{"formula": "4H-SiC", "case": "vanadium at the C position, 4H, C k site, +3 charge state, off-center V, resembling a vacancy–interstitial pair", "xc": "HSE06", "remark": "from a small supercell, whose images affect the defect strongly", "on-site force constant of V along the softest direction [eV/Å²]": 25.4, "on-site force constant of V along the intermediate principal axis [eV/Å²]": 31.5, "on-site force constant of V along the stiffest direction [eV/Å²]": 31.5}